Calculated properties

When TiVInC (P63mc, #186) is calculated with PBEsol, the elastic constant C33 is 262.5 GPa, the elastic constant C44 is 105.2 GPa, the Poisson's ratio (Hill average) is 0.225, the longitudinal speed of sound in a polycrystal is 6.284 km/s, the transverse speed of sound in a polycrystal is 3.742 km/s and the elastic Debye temperature is 514.3 K.